DFT results

DFT (PBEsol) predicts that ordered Ru₃Al₂Si₀.₅Ge₀.₅ (space group C2/m, #12) (under uniaxial strain of +0.5% in the [100] direction) has a R at 589 nm of 32.27 %, a refractive index n (λ = 589 nm) of 2.776, an extinction coefficient at 589 nm of 1.462, a refractive index n (λ = 193 nm) of 2.839 and an extinction coefficient at 193 nm of 1.575.
mBEEF gives TiP-type HfAs ((0001)-plane biaxial strain: +1%) a R at 589 nm of 51.39 %, a refractive index n (λ = 589 nm) of 2.764, an extinction coefficient at 589 nm of 2.929, a refractive index n (λ = 193 nm) of 1.832 and an extinction coefficient at 193 nm of 2.412.
DFT (r2SCAN) predicts that Ta₃Ir₂PdGaAl₂ (space group Amm2, #38) has a R at 589 nm of 52.56 %, a refractive index n (λ = 589 nm) of 4.002, an extinction coefficient at 589 nm of 2.954, a refractive index n (λ = 193 nm) of 1.629 and an extinction coefficient at 193 nm of 2.586.
OFR2 gives SrGaP₂O₈ (space group C2/m, #12) a R at 589 nm of 3.413 %, a refractive index n (λ = 589 nm) of 1.405, an extinction coefficient at 589 nm of 0.186, a refractive index n (λ = 193 nm) of 2.013 and an extinction coefficient at 193 nm of 0.054.